DFT results

## ruthenium on the Ni sublattice at the Σ3 (112)[1$\bar{1}$0] symmetric tilt grain boundary in NiAl with the CsCl structure, 1.24 solutes per nm² of boundary
PBEsol + Landauer transport results
remark: the same calculation in r2SCAN missed its lab check on pure metals' clean boundaries; may not be converged
specific resistance added to the clean boundary's: 0.097 fΩ m²
specific resistance: 0.378 fΩ m²
mean electron reflection probability: 28.4 %
Landauer conductance per area: 0.7522 ×10¹⁵ S/m²

## gas-phase reaction AlMe2(NHtBu) → AlMe2 + NHtBu
ωB97M(2)//PBE0-D3(BJ) results
remark: not checked against measurements
bond dissociation enthalpy at 298 K: 433.4 kJ/mol

## amorphous In$_{2}$O$_{3}$, In atom (neighbours O at 2.08, 2.11, 2.14, 2.18 and 2.30 Å; nearest metal In at 3.21 Å; 2.23 Å from the defect) at an O vacancy (charge +1; the missing O was bonded to 4 In; nearest metals In at 1.9 Å, In at 2.2 Å, In at 2.2 Å, In at 2.7 Å and In at 4.0 Å)
r²SCAN results
remark: a learned potential made the glass; it may ionize in a larger cell; this form is never the stable one in HSE06
net s spin on the atom (in its PAW sphere): 0.002 electrons
net p spin on the atom (in its PAW sphere): 0.001 electrons
net d spin on the atom (in its PAW sphere): 0.004 electrons

## N on O's site in amorphous In-Ga-Zn oxide (In:Ga:Zn = 2:1:2), at an O site originally bonded to Ga at 1.94 Å, Zn at 1.98 Å, Zn at 1.99 Å, In at 2.22 Å
HSE06 (relaxed in HSE06) results
remark: a learned potential made the glass; not checked against measurements, and a related check on crystals missed; the RPA puts such levels lower in energy; one site in one model; includes a lasting rearrangement of the glass
transition level below conduction band (+1/-1): 0.73 eV

## Al(N(CH$_{3}$)$_{2}$)F$_{2}$ adsorbate on a γ-TiAl(110) slab with a terminating Al layer
rev-vdW-DF2 results
longest Al-F bond length within the adsorbate: 1.85 Å

## gaseous SiMe3Cl, name: chlorotrimethylsilane
r²SCAN-D4//ωB97X-D3(BJ) results
remark: not checked against measurements
vertical ionization energy: 10.04 eV
adiabatic ionization energy: 9.48 eV

## Al (Fm-3m), Cr on Al's site
r²SCAN results
remark: it's magnetic in only some functionals
relaxation volume (216-site supercell): -3.8 Å³
distance from the defect atom to the nearest Al atom: 2.79 Å
local magnetic moment of the Cr defect atom along the cell's: 2.93 μB

## C on Se's site beside a vacancy of Se across the layer in free-standing monolayer 2H-WSe2
rev-vdW-DF2 results
most stable charge with Fermi level in mid gap: 0.00 e

## gaseous AlH(NEtMe), name: (ethylmethylamido)hydridoaluminium
ωB97X-D3(BJ) results
zero-point energy: 3.194 eV

## GaAs (F-43m), ordered alloy with Cd on 1 of 8 Ga sites, neutral Ga7CdAs8 cell of symmetry F-43m, in tension along [111], other stresses relaxed
r²SCAN results
transverse strain (along [1-10], at 15% tensile strain): -2.3 %
transverse strain (along [1-10], at 16.2% tensile strain): -2.3 %
transverse strain (along [1-10], at 17.5% tensile strain): -2.4 %

## neutral complex [Cu(C$_{2}$H$_{4}$NO$_{2}$)$_{2}$(H$_{2}$O)] in water, square pyramidal, doublet, ligand bound by 2 amine N and 2 carboxyl O; ligand, in any protonation state: glycinate
ωB97M-V/SMD//B3LYP-D4 with no outer waters results
intrinsic atomic orbital charge on Cu: 1.36 e
mean intrinsic atomic orbital charge per glycinate ligand: -0.70 e
intrinsic atomic orbital charge on the water ligand: 0.03 e
intrinsic atomic orbital charge on the most positive H: 0.421 e
spin population on Cu: 0.70

## amorphous In-Ga-Zn-O (In:Ga:Zn = 10:1:1), O atom (bonded to 3 In and 1 Ga at 2.09 to 2.24 Å), quenched structure 4, no defects
r²SCAN with semicore states results
remark: such values missed their lab check; a learned potential made the glass; the sign means little, as η is near 1
quadrupole coupling C_Q of ¹⁷O: 2.02 MHz